First-principles data

DFT (r2SCAN) predicts that a neutral O vacancy (site 3 of 3) in K2BaCuN6O12 (space group Fmmm) (44-atom cell) has a calculated width of the largest electronic gap close to E<sub>F</sub> of 0.514 eV and a calculated E<sub>gap</sub> (HOMO-LUMO) of 0.514 eV.
hybrid DFT (HSE06) predicts that Ga substituting for Cd (site 1 of 4) in Cd6S5Se (space group R3) (1 in 12) has a calculated width of the largest electronic gap close to E<sub>F</sub> of 1.671 eV and a calculated E<sub>gap</sub> (HOMO-LUMO) of 0.000 eV.
DFT (PBEsol) gives P substituting for Ge in Al2GeS (space group I-42d) (1 in 8) a calculated width of the largest electronic gap close to E<sub>F</sub> of 1.032 eV and a calculated E<sub>gap</sub> (HOMO-LUMO) of 0.000 eV.
hybrid DFT (HSE06) predicts that neutral V<sub>N</sub> (next to 3 Al, 2 Sc and 1 Y) in monoclinic Al<sub>2</sub>Sc<sub>3</sub>YN<sub>6</sub> (space group C2/m, monoclinic) (simulation box of 36 atoms) has a calculated width of the largest electronic gap close to E<sub>F</sub> of 0.619 eV and a calculated E<sub>gap</sub> (HOMO-LUMO) of 0.000 eV.